We ran r²SCAN on the (001) Cu2NiSi surface in P21/m (spin-unpolarized) and found that its E_surf is 1.33 J/m².
We ran r²SCAN on the (10-11) Sc2GeSe surface in P63/mmc and found that its E_surf is 1.11 J/m².
When the (001) BaYGe surface in Pnma is calculated with r²SCAN, the E_surf is 0.58 J/m².
We ran r2SCAN+rVV10 on the (101) RbMgWN3 surface in Cmcm and found that its E_surf is 1.05 J/m².